First-principles data

Ti₂Zr₂C₃N(11-20) (R-3m), film thickness 7.9 Å
functional: LDA
density of states within about 0.2 eV of the Fermi energy: 0.307 states/eV per atom